orthorhombic HfW3O8 [Immm] | PBE | volume 12 A^3/atom
monoclinic Al4PAs3 [Pm] | TPSS | volume 23 A^3/atom
tetragonal KScHf2O6 [I-42m] | SevenNet-0 (machine-learned potential) | volume 13 A^3/atom
Er2Cr2Al [C2/c] | PBE | volume 21 A^3/atom